Simulation summary

At the rev-vdW-DF2 level, the reaction MoBr4* → MoBr3* + Br* on Mo(110) precovered with 10.7 NH per nm² (1.12 nm² cell) shows a Mo-Br distance in the transition state (breaking bond) of 3.03 Å, a magnitude of the transition state's imaginary frequency (rigid slab) of 23 cm-1, a net Bader charge on the adsorbate in the transition state of -0.95 e and a zero-point correction to the forward barrier of -0.01 eV.